Simulation summary

We ran rev-vdW-DF2 on CNH* dissociation to CN* + H* on the (110) face of the γ phase of TiAl, Al-terminated (remark: this method missed its lab check) and found that its reaction barrier measured from the adsorbed reactant is 0.96 eV.
When the band of the Si-H stretch of SiH bonded to three Si (one mode per cell) at the reacting site after the step SnH4(g) → SnH3* + H* (at the two atoms of one dimer (bare Si and bare Si)) on bare Si(001) slab with the (2×1) reconstruction (A_cell = 2.4 nm²) is calculated with DFT (PBEsol) (remark: the product may have lower forms), the mean length of the bonds involved in the stretch is 1.508 Å.
When an intermediate formed when NbF5 undergoes gas-phase ligand exchange with AlH3 to yield NbHF4 and AlH2F (S = 0, new bonds formed and old bonds not yet broken) is calculated with ωB97X-D3(BJ), the scissile Nb–F bond distance is 2.11 Å, the Mayer bond order (MBO) of the Nb–F bond cleaved during the reaction is 0.35, the scissile Al–H bond distance is 1.74 Å, the Mayer bond order (MBO) of the Al–H bond cleaved during the reaction is 0.39, the Nb–H separation for the bond created by the reaction is 1.91 Å and the Nb–H Mayer BO (bond made in the reaction) is 0.56.
We ran r2SCAN+rVV10//rev-vdW-DF2 on the reaction SiCl* → Cl* + Si* on Si-terminated tetragonal MoSi2(112) precovered with 4.8 Si per nm² (lateral cell area: 1.24 nm²) (remark: not checked against measurements; an adsorbed state may be short-lived) and found that its reaction energy with each species adsorbed separately is 0.03 eV.
When lone ruthenium adatom on suspended monolayer 1H-MoTe2 with one oxygen dopant replacing an Te atom of the upper face (at the preferred binding site) is calculated with r2SCAN+rVV10, the shortest ruthenium–tellurium distance is 2.58 Å.
We ran ωB97M-V//ωB97X-D3(BJ) on the splitting of a free TiCl(OH)2 molecule into neutral Ti(OH)2 and Cl fragments (remark: not checked against measurements) and found that its 0 K bond dissociation energy is 4.84 eV.
We ran r2SCAN meta-GGA on chlorine at the sulfur position (Cl_S) in 2H-tungsten disulphide (space group P6_3/mmc) (2H polytype, at the measured lattice, charge +1, atom: S with 3 W at 2.40 Å, 3.2 Å from the defect) and found that its net Bader charge on S in the ground state is -0.67 e and its shift in the QTAIM atomic charge of S from its value in the defect-free crystal is 0.01 e.
We ran PBEsol on rescaled r2SCAN geometries (VASP) on Mg on Ga's site at the antiphase boundary on (110) in GaP (space group F-43m) (after sliding sideways from the ideal structure, charge -1, relative to its site in the bulk) (remark: not checked against measurements; the reference site may not be converged) and found that its site energy at 0.9 Å from the fault center with 3 P and 1 Ga neighbors is 0.532 eV and its relative energy of the site adjacent to 4 phosphorus atoms at a distance of 2.9 Å from the middle of the fault is -0.145 eV.
We ran r2SCAN+rVV10 on initially bare Al(110), after adsorbing 6.7 O per nm² (0.90 nm² cell) (remark: a rebuilt layer, which a real surface needn't reach) and found that its average Bader charge on added O atoms coordinated to 3 Al is -1.76 e and its d_O-Al (avg.), added O bound to 3 Al is 1.841 Å.
When a C atom (in C6H19N2Si, which has no bond to the surface; bonded to 3 H and Si; C-Si 1.85 Å) of reacted SiMe2(NMe2)2 (turned into C6H19N2Si (with H from the slab, with no bond to the surface)) on hydroxylated anatase TiO2(001) surface (4.7 terminal OH/nm²) (adsorption density 0.78 nm⁻²) is calculated with HSE06 ΔSCF on r2SCAN+rVV10 geometries (remark: its lab check passed, but had no case like this; the real surface's full reconstruction is left out; other products may be lower), the C 1s binding energy (referenced to the vacuum level of the adsorbate-free surface, calibrated to one measured line) is 290.52 eV.
We ran ωB97M-V//ωB97X-D3(BJ) on gaseous TiCl(NH2) (name: amidochlorotitanium) and found that its Ti 4s component of the MO hosting the attached electron after geometry relaxation of the anion is 57 %, its Ti 3d component of the MO hosting the attached electron after geometry relaxation of the anion is 34 %, its proportion of the added electron's orbital lying outside the occupied shells of the free atoms at the optimized anion geometry is 8 % and its RMS radius of the excess-electron orbital in the relaxed anion is 2.3 Å.
We ran RPBE//r2SCAN+rVV10 on the reaction YH* + 2 F* → Y vacancy + YHF2(g) at a top Y atom (originally bonded to 8 F) on YF3(010) (1.66 nm² cell) (remark: not checked against measurements) and found that its energy cost of releasing the etch product from the surface into the gas phase is 3.61 eV.